DFT results

Crystal	Method	Energy from the start [eV]
Si: silicon with 4 H added, structure 8cc986	PBEsol	-0.36